Computed values

Q: What does GGA-PBEsol give for the (30-34)[1-210] symmetric tilt grain boundary in hcp Ru (remark: the same calculation in r2SCAN missed its lab check)?
A: The interfacial energy of the grain boundary is 1.900 J/m^2.

Task: estimate the GGA-PBEsol result for Co_2 on clean Ta-terminated θ-TaN(0001) (lowest-energy flat-lying configuration) (remark: its magnetic state differs between methods).
Answer: shortest intracluster Co–Co distance 2.82 Å, d_min to surface Ta 2.40 Å, Q_Bader of the cluster -1.11 e, Hirshfeld-partitioned net spin moment on the supported cluster 0.0 μ_B and cluster adhesion energy referenced to the unrelaxed gas-phase cluster in its supported shape (positive means bound) 9.79 eV

Task: estimate the r2SCAN-D4//ωB97X-D3(BJ) result for the gas-phase dissociative ionization e⁻ + PMe2(NEt2) → PMe(NEt2) + CH3⁺ + 2 e⁻ (remark: not checked against measurements).
Answer: 0 K thermochemical threshold energy 12.78 eV

Q: What does RPBE//rev-vdW-DF2 give for chain-C6 adsorbed on Ru/Si-terminated CsCl-type RuSi(110) (chain-C6: a chain of bare carbon atoms) (remark: the same calculation in rev-vdW-DF2 missed its lab check)?
A: The formation energy w.r.t. CH4(g) + H2(g) is 13.62 eV.

Q: What does optB88-vdW//rev-vdW-DF2 give for Ir(cod)Cp adsorbed on Ir(211) (cod: 1,5-cyclooctadiene) (remark: the same calculation in rev-vdW-DF2 missed its lab check on binding energies)?
A: The adsorption free energy in the harmonic approximation at 200 °C and 10 Pa is -0.82 eV, the adsorption free energy in the harmonic approximation at 300 °C and 10 Pa is -0.53 eV and the adsorption free energy in the harmonic approximation at 400 °C and 10 Pa is -0.24 eV.

Task: estimate the harmonic transition-state theory on r2SCAN+rVV10//rev-vdW-DF2 result for the reaction MoO2Cl2* → MoO2Cl* + Cl* on Si-terminated tetragonal MoSi2(112) precovered with 4.8 Cl per nm² (1.24 nm² cell) (remark: the same calculation in rev-vdW-DF2 missed its lab check on clean surfaces' barriers; the surface itself rearranges; the layer rearranges into a higher form than its reference, and a lower one may exist; may be too fast, as any rise to the separated fragments isn't counted).
Answer: log10(k_f/s⁻¹) at 200 °C 12.7, log10(k_f/s⁻¹) at 300 °C 12.7, log10(k_f/s⁻¹) at 400 °C 12.7 and common logarithm of the reaction probability per surface collision from the gas phase at 300 °C, layer blocking not included 0.0

Q: What does r²SCAN give for polar orthorhombic (Pca21) Hf0.5Zr0.5O2 with Gd on 6.25% of the cation sites and compensating vacancies on 1.56% of the O sites (one Hf15Zr15Gd2O63 quasi-random supercell as a single-domain (111) film, equibiaxial strain of +1%, Voigt axes set with 1 on the long axis and 3 on the polarization vector counted from the fluorite structure) (remark: not checked against measurements)?
A: The second-order elastic constant C11 is 315 GPa, the second-order elastic constant C22 is 371 GPa, the second-order elastic constant C33 is 370 GPa, the second-order elastic constant C23 is 117 GPa, the second-order elastic constant C13 is 91 GPa and the second-order elastic constant C12 is 118 GPa.

Q: What does rev-vdW-DF2 give for the H-transfer step from adsorbed CH2CH2OH to the Rh(111) surface, CH2CH2OH* → CH2CHOH* + H* (remark: this method missed its lab check)?
A: The activation energy (E_a) relative to the adsorbed reactant state is 0.54 eV.

Task: estimate the r²SCAN result for an In atom (bonded to 6 O; 3.39 Å from the defect) at interstitial H (charge +1; as a hydroxyl; nearest metals In at 2.7 Å, In at 2.7 Å, In at 2.7 Å, Ga at 3.0 Å and In at 3.3 Å) in amorphous indium gallium oxide with an atomic In:Ga ratio of 1:1 (remark: such values missed their lab check, which had only other elements; a learned potential made the glass).
Answer: indium-115 quadrupolar coupling C_Q 212 MHz and EFG asymmetry parameter η 0.74

Q: What does harmonic transition-state theory on RPBE//rev-vdW-DF2 give for the surface reaction MoO2Cl2* + Si* ⟶ MoO2Cl* + SiCl* on the Mo(111) slab?
A: The log10 of the site-normalized forward rate constant in s⁻¹ at unit coverages, 200 °C is 10.1, the log10 of the site-normalized forward rate constant in s⁻¹ at unit coverages, 300 °C is 10.6 and the log10 of the site-normalized forward rate constant in s⁻¹ at unit coverages, 400 °C is 10.9.

Q: What does ωB97M-V/SMD//B3LYP-D4 give for the third transition state of the Y-O cleavage reaction in the aqueous etching of Y2O3 by H3PO4 (modeled with the Y(OH)F(H2O)-OY(OH)2(H2O) cluster) (3 further explicit waters, etchant at 1 mol/L, a path on which the metal first binds the new group; at this point: H transfer)?
A: The Wiberg bond index (WBI) for the Y-O bond to the departing group is 0.24, the net atomic charge of the yttrium centre from intrinsic atomic orbitals is 1.43 e and the IAO charge q(O) of the leaving atom is -0.76 e.

Task: estimate the r2SCAN+rVV10 result for the reaction Si3H8(g) + H* → SiH3* + Si2H6(g) (exchange with a surface group; the molecule's Si atom gives one of its own H atoms to the leaving group, and takes the surface's) at a surface Si atom on H-covered Si(001)-2×1, strained by +1.5% in its plane (2.44 nm² cell).
Answer: zero-point energy correction to the adsorption energy before reaction 0.04 eV and ΔZPE of reaction (separated reactants → separated products) 0.00 eV

Task: estimate the HSE result for the B_i defect in monoclinic HfO2 (net spin moment: 1 μB for charge +2, 0 μB for charge +1, metastable defect configuration for charge +1) (remark: one charge is never the lowest (negative U); the host also self-traps holes; such values missed their lab check).
Answer: emission bandwidth at 0 K for hole capture by a center of charge +1 0.60 eV

Q: What does r²SCAN give for the Σ3 (110)/(114)[1-10] asymmetric tilt grain boundary in fcc Au (remark: not checked against measurements)?
A: The work of decohesion to relaxed, pristine free surfaces is 1.97 J/m^2 and the work of separation of the perfect crystal along the grain boundary planes is 2.17 J/m^2.

Q: What does PBEsol on r2SCAN+rVV10 geometries give for perovskite LaAlO3 ((001) film at +3% biaxial strain, space group Imma, pseudocubic axes a ≤ b) (remark: this method missed its lab check)?
A: The a-axis high-frequency permittivity ε_∞ is 4.85, the electronic dielectric constant ε_∞ along b is 4.85 and the high-frequency relative permittivity parallel to the c axis is 4.69.

Q: What does ωB97M-V without VV10//ωB97X-D3(BJ) give for gaseous Ta(NtBu)H2 (name: (tert-butylimido)dihydridotantalum)?
A: The dipole moment is 1.50 D.